Simulation summary

r2SCAN run on cubic barium yttrium oxide (space group Fd3̄m) finished: energy of formation = -3.6 eV per atom
PBEsol+DMFT run on tetragonal Ir₂MnGa (space group P4/mmm) finished: largest lasting moment of a d shell in the paramagnet = 3.770 μB, largest instantaneous moment of a d shell = 3.904 μB
SevenNet-0 (machine-learned potential) run on monoclinic Si₆CSn₂Ge₃ (space group C2), +1.6% (001) biaxial strain, out-of-plane dimension fixed finished: energy relative to the unstrained cell = 5.469 meV/atom, mean in-plane stress, positive in tension = 2.544 GPa
r2SCAN run on orthorhombic In₄AlN₅ (space group Imm2), under uniaxial strain of +1.2% in the [010] direction finished: volume = 14 Å³ per atom